compound, space group, case, functional, remark, result
β-Ga2O3, No. 12, "Zn at the Ga position adjacent to Ca at the Ga position, charge -1, spin 1/2, on the Ga site with 4 O at a mean 1.84 Å and the Ga site with 6 O at a mean 2.00 Å, about C1 symmetry, nucleus: O with 1 Ga at 1.86 Å, 1 Zn at 1.97 Å and 1 Ca at 2.24 Å, with the most spin", r2SCAN on HSE06 geometries, -, ¹⁷O CQ -10.7 MHz; spin-up minus spin-down electron count in the atom's Voronoi cell 0.706 electrons
an intermediate of the gas-phase ligand exchange WO2Cl2 + In(CH3)3 → WO2(CH3)Cl + In(CH3)2Cl, -, "singlet, whose only reacting bonds are the old W-Cl and the new W-C", PW6B95-D3(BJ)//ωB97X-D3(BJ), not checked against measurements, "H_rel (298 K, separated reactants as zero) -38.5 kJ/mol"
a-In–Ga–Zn–O with cation ratio In:Ga:Zn = 3:2:1, -, "O atom (bonded to 2 In and 2 Zn; 3.47 Å from the defect) at interstitial H (charge -1; as H on metal; nearest metals In at 1.8 Å, In at 1.9 Å, Zn at 3.0 Å, In at 3.2 Å and Ga at 3.2 Å)", DFT (r2SCAN), "not checked against measurements; a learned potential made the glass; usually not the lowest form at this charge; includes a lasting rearrangement of the glass; without the cell's charged background, about 0.2 eV higher per unit of positive charge; with the core hole its sign may differ", "O 1s XPS binding energy shift (initial-state approximation) referenced to the mean of all O sites in the defect-free film 0.06 eV; O 1s BE shift (initial state only, same atom, defective minus pristine) 0.06 eV"
HfZrO4, No. 7, "S at the O position, on the O site with 2 Hf + 2 Zr neighbours at a mean 2.19 Å, net spin 1 μB at charge +5 and 0 μB at charge +4, in a metastable form at charge +4", DFT (r2SCAN), "it has rearranged away from the named sites; one charge is never the lowest (negative U); an unsure charge correction; one vibration describes it poorly; a lower structure may be missing; from an extrapolated curve; such barriers missed their lab check, and real ones can be far lower", "classical electron-capture energy barrier from the crossing of the configuration-coordinate curves, initial charge +5 1.74 eV; Marcus barrier for electron capture in charge state +5 0.78 eV"
Ge4Se3S, No. 2, "Mo interstitial, an ordered alloy", r2SCAN+rVV10, -, "net atomic charge of Mo from Bader analysis, defect charge state +3 1.11 e; net atomic charge of Mo from Bader analysis, defect charge state -2 0.71 e"
an extra Mn atom in hydrogenated amorphous silicon carbonitride (SiCN:H) with 39% H, -, "charge +2, mean over cells' lowest sites", DFT (r2SCAN), the glass is a bond-switching model, net Bader charge of Mn 1.34 e; total spin magnetic moment 5 μB
a-In–Ga–Zn–O with cation ratio In:Ga:Zn = 3:1:2, -, "O atom (bonded to 2 In and 1 Zn; 3.45 Å from the defect) at an O vacancy (charge +2; the missing O was bonded to 2 In, 1 Ga and 1 Zn; nearest metals In at 2.0 Å, Ga at 2.1 Å, In at 2.6 Å, Zn at 2.8 Å and Zn at 3.2 Å)", HSE06 on r2SCAN geometries, such values missed their lab check; a learned potential made the glass; includes a lasting rearrangement of the glass, nuclear quadrupole coupling constant C_Q of ¹⁷O 5.43 MHz
reaction Ru(acac)2(CO)2* → Ru(acac)(CO)2* + acac* on Ru/Si-terminated CsCl-type RuSi(110), -, acac: acetylacetonate, RPBE//rev-vdW-DF2, "DFT didn't follow the whole path; the reactant is unbound in this method, so this means little", Ea from the adsorbed reactant 0.87 eV